Rb2HgH4 in P21/m by r2SCAN => crystal density 3.84 g/cc, E_coh per atom 1.78 eV/atom
Ni2GeSi3 in P4/nmm by r2SCAN => calculated VBM–CBM gap 0.0 eV